Computed values

GGA-PBEsol run on Sn3Ge3S4Se8, 2D sheet finished: orientationally averaged effective hole mass (harmonic average) = 0.353 m_0
LDA run on O3-NiO2, 2D sheet, 2L finished: orientationally averaged effective hole mass (harmonic average) = 3.715 m_0
r²SCAN run on Ca2MgSbBi (Cmc2_1, #36) finished: orientationally averaged effective hole mass (harmonic average) = 0.224 m_0
r²SCAN+D3(BJ)-ATM run on CuAl2Se3I (Cm, #8) finished: orientationally averaged effective hole mass (harmonic average) = 1.075 m_0
r²SCAN run on AgCuAl2Te4 (I-42m, #121) finished: orientationally averaged effective hole mass (harmonic average) = 0.288 m_0, G_VRH = 21.45 GPa, E_Hill = 56.64 GPa, single-crystal elastic constant C11 = 71.31 GPa, single-crystal elastic constant C12 = 45.35 GPa, single-crystal elastic constant C13 = 42.46 GPa
r²SCAN+rVV10 run on Cd3HgSeTe3 (Cm) finished: orientationally averaged effective hole mass (harmonic average) = 0.144 m_0
rVV10 run on Hf4ZrS5Se5 (Cm, #8) finished: orientationally averaged effective hole mass (harmonic average) = 0.301 m_0, G_VRH = 23.80 GPa, E_Hill = 58.92 GPa, ν_VRH = 0.238
r²SCAN+rVV10 run on TiSnPtS6 (Cm, #8), 2D sheet, number of layers: 1 finished: orientationally averaged effective hole mass (harmonic average) = 0.353 m_0
MS-B86bl run on Na5H4F (C2/m, #12) finished: orientationally averaged effective hole mass (harmonic average) = 1.844 m_0
r²SCAN run on SrLaCuSe3 (P2_1/m, #11) (remark: doubtful) finished: orientationally averaged effective hole mass (harmonic average) = 1.195 m_0
r²SCAN-L run on AsP5 (Cm, #8) finished: orientationally averaged effective hole mass (harmonic average) = 0.436 m_0
r²SCAN run on Ti3Pt2NiGe3 (Imm2, #44) finished: orientationally averaged effective hole mass (harmonic average) = 0.753 m_0
WC run on RbMgBi (P4/nmm, #129) finished: orientationally averaged effective hole mass (harmonic average) = 0.404 m_0
r²SCAN+rVV10 run on MgPSe3 (R-3, #148), 2D sheet, 3L finished: orientationally averaged effective hole mass (harmonic average) = 0.560 m_0
LDA run on CdMg4ZnO6 (Cm, #8) (remark: doubtful) finished: orientationally averaged effective hole mass (harmonic average) = 2.308 m_0
SG4 run on BaPbCu4O4 (I-4m2, #119) (remark: doubtful) finished: orientationally averaged effective hole mass (harmonic average) = 0.927 m_0
MS0 run on BaPdO3 (C2/m) (remark: doubtful) finished: orientationally averaged effective hole mass (harmonic average) = 2.449 m_0
r²SCAN+D3(BJ) run on Sr2TiO3F2 (P4/nmm, #129) finished: orientationally averaged effective hole mass (harmonic average) = 1.466 m_0
vdW-DF3-opt2 run on Cd2Si2PAs3 (C2, #5) finished: orientationally averaged effective hole mass (harmonic average) = 0.122 m_0
rVV10 run on AgNCO (P21/m), sheet, 1 layer finished: orientationally averaged effective hole mass (harmonic average) = 1.030 m_0
r²SCAN run on Y2Sc2Cu4O4TeSe3 (I4mm, #107) (remark: doubtful) finished: orientationally averaged effective hole mass (harmonic average) = 0.636 m_0
r²SCAN run on Al2SeSTe (Cc, #9) (remark: doubtful) finished: orientationally averaged effective hole mass (harmonic average) = 1.693 m_0
PBEsol+D3(BJ) run on LaFCl2 (Cmcm, #63) finished: orientationally averaged effective hole mass (harmonic average) = 1.287 m_0
rVV10 run on Bi2STeI2 (Pm, #6), 2D sheet, 2L finished: orientationally averaged effective hole mass (harmonic average) = 1.002 m_0